DFT results

HfS$_{2}$ (hafnium(IV) sulfide) (I-42d), (110) surface plane, 7.8 Å thin film by DFT-PBE (remark: doubtful: the cells may differ in a second way, such as a distortion that only some of them made, so their differences needn't come from the stated change) => mean nearest-neighbour (NN) spacing 2.410 Å, vertical distance between the film's topmost and bottommost nuclei 5.873 Å, separation of the closest pair of atoms 2.355 Å
ZrGa2 (Cmmm), Zn substituting for Ga (site 2 of 3), 4.17% Zn by DFT-PBE => unit-cell parameter a 4.007 Å, unit cell dimension b 12.99 Å, unit-cell parameter c 4.144 Å, average of the 12 shortest interatomic distances from the doping site 2.914 Å, per-atom volume change ΔV/V$_{0}$ -0.174 %
CsCuHfN$_{2}$ (P-4m2) by PBE+U => calculated energy gap 0.54 eV
Cd$_{3}$SeS$_{2}$ (Imm2), substitutional arsenic on the sulfur site (AsS), substituted fraction x = 1/10 by DFT (LDA) (remark: doubtful) => cell spin magnetic moment 0.178 Bohr magnetons, maximum local spin moment 0.031 Bohr magnetons
Al3As2Sb (Imm2) by SevenNet-l3i5 (machine-learned potential) => volume 26.1 Å^3/atom
NaBiHf$_{2}$O$_{6}$ (Amm2) by HSE06@PBE => calculated energy gap 4.80 eV
HgMgSeTe (11-20) surface (R3m), 11.2 Å thin film by PBE+D3(BJ) => E$_{vac}$ − E$_{CBM}$ 3.84 eV
InGaZnO$_{4}$ (indium gallium zinc oxide) (R3m) by hybrid DFT (HSE06) => calculated largest spacing between adjacent energy levels near the Fermi level 2.795 eV, calculated E$_{LUMO}$ − E$_{HOMO}$ 2.795 eV [experiment: InGaZnO4 (phase not stated): band gap = 3.4 eV]
HfZr$_{3}$O$_{8}$ (P1) by DFT (r2SCAN) (remark: doubtful: it includes the strain energy of another functional's geometry) => excess enthalpy over a mechanical mixture of P21/c HfO$_{2}$ and P21/c ZrO$_{2}$ 0.880 meV atom⁻¹
pyrite-type palladium diselenide (010) surface, 12.5 Å thin film by PW91 (remark: doubtful: it includes the strain energy of another functional's geometry) => surface formation energy 0.22 J/m²
Na$_{2}$Nb$_{4}$O$_{11}$ (C2/m), substitutional copper on the sodium site (CuNa), substituted fraction x = 1/4 by DFT-PBE (remark: doubtful: it includes the strain energy of another functional's geometry) => substitution energy E$_{sub}$ 3.34 eV
Ni2SiGe (Pmc21), (010) surface, 11.3 Å film by DFT-PBEsol => work function φ 4.45 eV